Computed values

SiO2 (10-10) surface (P3_121), α-quartz structure, 17.0 Å slab, relaxed in the 1×1 cell, a corrugated cut whose sides interlock by 1.15 Å, with O outermost on both sides, on one of the slab's two faces, for the O atom 0.04 Å below the outermost atom
functional: r2SCAN meta-GGA
remark: the slab may have begun to change phase, so it may depend on the thickness; may depend on the slab's thickness
outward displacement from the bulk site: -0.06 Å
lateral displacement from the bulk site: 0.48 Å
Bader charge: -1.61 e
shortest O-Si distance: 1.62 Å

Re (10-11) surface (P6_3/mmc), 16.8 Å slab model cut between planes separated by 1.75 Å, positions optimized in a (1×1) cell, rhenium site 0.33 Å deeper than the outermost atom
functional: r2SCAN meta-GGA
remark: in r2SCAN the structure is unstable, or nearly so, even before it's strained
outward displacement from the bulk site: -0.05 Å
lateral displacement from the bulk site: 0.07 Å
Bader charge: -0.07 e
shortest Re-Re distance: 2.676 Å

HfB2 (10-10) surface (P6/mmm), AlB2-type structure, 16.3 Å slab relaxed in a 1×1 surface cell, cleaved between planes 0.91 Å apart, Hf-terminated on one side and B-terminated on the other, on the B-terminated face, for the B atom 0.53 Å below the topmost atom
functional: r2SCAN meta-GGA
remark: r2SCAN probably overstates the clean faces' magnetism
outward displacement from the bulk site: 0.08 Å
lateral displacement from the bulk site: 0.00 Å
Bader charge: -0.01 e
shortest B-B distance: 1.656 Å

AlP (110) surface (F-43m), topmost P site, optimized 1×1 slab, 19.4 Å thick, cut between layers with spacing d = 1.94 Å, Al + P termination at both top and bottom
functional: r2SCAN meta-GGA
outward displacement from the bulk site: 0.17 Å
lateral displacement from the bulk site: 0.12 Å
Bader charge: -1.98 e
shortest P-Al distance: 2.311 Å

CuAl2 (I4/mcm), (110) surface, C16 structure, 16.9 Å slab, relaxed in the 1×1 cell, cut between atomic planes 1.35 Å apart, with 1 Al per cell outermost on one side and 2 Al per cell on the other, on the side cut with 1 Al per cell outermost, for the outermost Al atom
functional: r2SCAN meta-GGA
outward displacement from the bulk site: -0.35 Å
lateral displacement from the bulk site: 0.00 Å
Bader charge: 1.10 e
shortest Al-Cu distance: 2.48 Å

TaAl3 (I4/mmm), (101) surface, D022 structure, 17.5 Å slab, relaxed in the 1×1 cell, cut between atomic planes 0.87 Å apart, with Al outermost on both sides, on one of the slab's two faces, for the Al atom 0.79 Å below the outermost atom
functional: r2SCAN meta-GGA
remark: r2SCAN probably overstates the clean faces' magnetism
outward displacement from the bulk site: 0.00 Å
lateral displacement from the bulk site: 0.07 Å
Bader charge: 0.27 e
shortest Al-Al distance: 2.729 Å
atomic magnetic moment: 0.00 μB

IrSi (Pnma), (101) surface, MnP-type structure, axes b < a < c, 16.6 Å slab, relaxed in the 1×1 cell, cut between atomic planes 0.98 Å apart, with Si outermost on both sides, for the outermost Si atom
functional: r2SCAN meta-GGA
outward displacement from the bulk site: -0.43 Å
lateral displacement from the bulk site: 1.73 Å
Bader charge: 0.93 e
shortest Si-Ir distance: 2.396 Å

TiSi (100) surface (Pnma), FeB-type structure, axes b < c < a, 19.5 Å slab, relaxed in the 1×1 cell, cut between atomic planes 0.96 Å apart, with Ti outermost on both sides, for the outermost Ti atom
functional: r2SCAN meta-GGA
remark: r2SCAN probably overstates the clean faces' magnetism
outward displacement from the bulk site: -0.35 Å
lateral displacement from the bulk site: 0.08 Å
Bader charge: 1.06 e
shortest Ti-Si distance: 2.452 Å

ZrB2 (10-10) surface (P6/mmm), AlB2 prototype, asymmetric 16.5 Å slab optimized with 1×1 periodicity, cut across a 0.91 Å interplanar gap to end in B on one side and Zr on the other, top B site on the B side
functional: r2SCAN meta-GGA
remark: r2SCAN probably overstates the clean faces' magnetism
outward displacement from the bulk site: -0.31 Å
lateral displacement from the bulk site: 0.00 Å
Bader charge: -0.72 e
shortest B-B distance: 1.668 Å

GaP (10-10) surface (P6_3mc), wurtzite, 20.0 Å thick slab, relaxed (1×1) surface cell, cleaved between planes 2.22 Å apart, each face terminated by Ga and P, P atom 1.30 Å below the topmost atom
functional: r2SCAN meta-GGA
outward displacement from the bulk site: 0.02 Å
lateral displacement from the bulk site: 0.03 Å
Bader charge: -0.91 e
shortest P-Ga distance: 2.329 Å

Co (P6_3/mmc), [1-210] step (for a miscut toward (10-10)) on the (10-11) surface, 10-fold coordinated Co atom (cutoff 2.92 Å) on the unreconstructed (30-32) vicinal surface, monolayer-high steps, 12.5 Å wide terraces with closely spaced top two planes, edge termination second lowest in PBEsol energy, with 6-fold coordinated Co as its least coordinated atom
functional: DFT (PBEsol)
outward displacement from the bulk site (normal to the vicinal surface): 0.10 Å
mean change in its bond lengths from the bulk: 0.2 %
centre of its occupied d states (relative to the Fermi level): -2.13 eV
atomic magnetic moment: 1.70 μB

TaN (111) surface (Fm-3m), Ta termination, N site 1.11 Å deeper than the outermost atom, 17.8 Å slab with N-terminated back face, cleaved at a 1.27 Å interplanar gap, geometry optimized with 1×1 periodicity
functional: r2SCAN meta-GGA
remark: in r2SCAN the structure is unstable, or nearly so, even before it's strained; may depend on the slab's thickness; the slab may have begun to change phase, so it may depend on the thickness; the clean faces are a reconstruction, which may need heat to form; the slab has begun to turn into another phase
outward displacement from the bulk site: 0.32 Å
lateral displacement from the bulk site: 1.77 Å
Bader charge: -1.89 e
shortest N-Ta distance: 2.11 Å